Simulation summary

Compound & Symmetry & System & Method & Remark & Result & experiment \\
\hline
CsPbBr2I & Pmmm & - & PET-MAD-S 1.6 (machine-learned potential) & without LO-TO splitting & ω_max(Γ) 136 1/cm & - \\
tetragonal AgTlSe2 & I4_1/amd & - & PBEsol & - & formation energy -0.13 eV atom⁻¹ & - \\
PbO & Pmn21 & -0.8% biaxial strain in the (010) plane & rev-vdW-DF2 & - & first-shell Pb bond distance (max.) 2.433 angstrom; perpendicular strain ε_⊥ along the (010) normal 0.560 % & - \\
fluorite calcium fluoride & - & biaxial ε_∥ = +1.2%, (001) plane & HSE06@PBE & - & computed lowest direct bandgap 9.620 eV & unstrained CaF2 (fluorite, Fm-3m): smallest direct gap = 11.7 eV (single crystal, Γ15-Γ1 interband transition, above exciton peak, reflection spectra) \\
tetragonal Pt6AgZn & P4/mmm & [100] axis strained uniaxially by -1% & PBEsol & - & atomic volume 14.9 A^3/atom & - \\
trigonal gadolinium scandate & P3m1 & - & MACE-MPA-0 (machine-learned potential) & - & single-crystal elastic constant C11 222.0 GPa; single-crystal elastic constant C12 142.7 GPa; single-crystal elastic constant C13 92.63 GPa; single-crystal elastic constant C33 161.9 GPa; single-crystal elastic constant C44 70.06 GPa & - \\
monoclinic ordered ScTa0.5Nb0.5O4 & C2 & - & PBE & - & mean distance between the scandium site and the 8 closest atoms 2.263 angstrom & - \\
trigonal ordered MoSe0.5Te1.5 & P3m1 & biaxial ε_∥ = +1.2%, (0001) plane & GW (G0W0@PBEsol) & - & computed VBM–CBM gap 0.82 eV & - \\
hexagonal Hg3InGa2C3 & P-62m & - & PET-MAD-S 1.6 (machine-learned potential) & - & lowest zone-centre optic mode frequency (negative when imaginary) 42.97 1/cm & - \\
PtPd2NiSi4 & Pm & +1% biaxial strain in the (001) plane & MACE-MPA-0 (machine-learned potential) & - & strain energy E_s 1.820 meV atom⁻¹; avg. in-plane stress (+ = tension) 2.023 GPa & - \\
trigonal Cd2AsCl & P3m1 & [0001] axis strained uniaxially by +1% & PBEsol & - & atomic volume 28.9 A^3/atom & - \\
monoclinic ordered Ga0.25Al0.75P & Cm & - & PET-OMAD-S (machine-learned potential) & - & atomic volume 20.4 A^3/atom & - \\
monoclinic Cd6TeS3Se2 & Cm & biaxial ε_∥ = +0.5%, (001) plane & PBE & - & electron effective mass m* 0.08 m₀ & - \\
titanium dioxide-II & - & [001] axis strained uniaxially by +0.5% & PBEsol & - & first-shell Ti bond distance (max.) 2.083 angstrom; average transverse strain -0.163 % & - \\
trigonal Mg3Hg2ZnSe6 & P3m1 & - & PBE & - & electron effective mass m* 0.07 m₀ & - \\
SnSi2CGe2 & P3m1 & -3% uniaxial strain along [0001], other dimensions held & r²SCAN & doubtful & DOS within ~0.4 eV of E_F 0.083 states/eV per atom & - \\
monoclinic ordered CuAlS0.5Se1.5 & C2 & - & HSE06 & - & computed VBM–CBM gap 2.30 eV & - \\
orthorhombic GeSi2O6 & C222 & - & PW91 & doubtful: it includes the strain energy of another functional's geometry & formation energy -2.37 eV atom⁻¹ & - \\
orthorhombic Cu5AuSn2 & Amm2 & biaxial ε_∥ = +0.5%, (010) plane & PET-OMAD-S (machine-learned potential) & - & atomic volume 14.8 A^3/atom & - \\
trigonal CdZrSb2 & P3m1 & - & RPBE & - & computed VBM–CBM gap 0.00 eV & - \\
CuTaS3 & Pnma & +2% biaxial strain in the (001) plane, other dimensions held & PBEsol & - & mean distance to the closest neighbouring atom 2.283 angstrom; minimum first-shell distance around Ta 2.295 angstrom; first-shell Ta bond distance (max.) 2.786 angstrom & - \\
rhombohedral yttrium indium oxide & R3c & - & PBE & - & electron effective mass m* 0.39 m₀ & - \\
trigonal ordered W0.5Mo0.5S1.5Se0.5 & P3m1 & - & GFN1-xTB (tight binding) & doubtful: it relaxed to a cell whose proportions differ from the given one's by over 8% & atomic volume 17.7 A^3/atom & - \\
trigonal LaCd2Ge2 & P-3m1 & - & LAK & - & DOS within ~0.2 eV of E_F 0.442 states/eV per atom & - \\